Simulation summary

[r2SCAN+rVV10] Mg3CdTe4 [P-43m], Zr on Cd's site, an ordered alloy: Bader charge of the Zr atom (defect charge +2) = 1.82 e, Bader charge of the Zr atom (defect charge +1) = 1.59 e, Bader charge of the Zr atom (defect charge 0) = 1.28 e